{"compound": "amorphous InGaZnO4 (cooled at 270 K/ps)", "system": "Ga atom (bonded to 4 O; 3.26 Å from the defect) at an O vacancy holding one H (charge -1; as H on metal; the missing O was bonded to 1 In, 1 Ga and 1 Zn; nearest metals Zn at 1.5 Å, Ga at 2.0 Å, In at 2.8 Å, In at 3.2 Å and Ga at 3.3 Å)", "method": "r2SCAN", "remark": "such values missed their lab check; a learned potential made the glass; it may ionize in a larger cell; metals trap two of the electrons, and in HSE06 such forms are almost never as stable as charge +1; the sign means little, as η is near 1", "gallium-71 quadrupolar coupling C_Q [MHz]": 9.4, "EFG asymmetry parameter η": 0.93}